Simulation summary

With HISS, we obtain for interstitial-type O defect near the boundary of non-crystalline SiO₂ on non-crystalline InGaZnO₄ (interface 2, depth 3.0 Å into a-InGaZnO₄, CN(In) = 1 and CN(O) = 1 for charge +1, CN(In) = 3 for charge -2) (remark: one site in one model; a metastable level in HSE06; not converged with the cell's size; its depth differs with its charge; the same calculation in HSE06 missed its lab check) a thermodynamic charge-state transition energy (-1/-2) measured from the valence band top of amorphous InGaZnO₄ of 1.94 eV.